DFT results

Compound & Space group & Method & Result & measured \\
\hline
Sc$_{3}$SrAs$_{3}$ & No. 156 & DFT-r2SCAN & formation energy per atom -1.3 eV/atom & - \\
AlBe$_{2}$MnNb$_{2}$ & No. 63 & DFT-PBEsol & net spin moment 0.0 μ_B/atom & - \\
Fe$_{4}$Zr$_{4}$Ge$_{7}$ & No. 139 & DFT-r2SCAN & G 86 GPa; E-modulus 214 GPa & - \\
Ru$_{2}$VTa & No. 225 & DFT-r2SCAN & maximum magnetic moment on an individual atom 1.56 μB; μ_0M_s 0.00 T; absolute spin polarisation at the Fermi level 0.00 %; magnetic energy difference ΔE = E$_{other}$ − E$_{FM}$ (lowest-energy other order) -122 meV per magnetic atom & - \\
Ba2CaRuSb3 & P1 & DFT-r2SCAN & formation energy per atom -1.0 eV/atom & - \\
B4C & Cmc21 & DFT-r2SCAN & calculated E$_{g}$ 3.4 eV & B4C (R-3m): band gap 2.09 eV (optical measurements) \\
Fe$_{3}$Sc$_{2}$Si$_{3}$ & No. 229 & DFT-r2SCAN & mean atomic volume 16 Å^3/atom & - \\
Os$_{2}$CuO$_{6}$ & No. 136 & r2SCAN+U & net spin moment 0.0 μ_B/atom & - \\